Within DD-PBE0, Cl on O's site in amorphous InGaZnO4 of low density (4.75 g/cm³) (at an O site originally bonded to Ga at 1.81 Å, In at 2.05 Å, In at 2.21 Å) (remark: a learned potential made the glass; not checked against measurements; one site in one model; may include the glass's own relaxation; the ion has left its site, so it's more like an interstitial near a neutral vacancy) is found to have a transition level below conduction band (+1/-1) of 0.81 eV.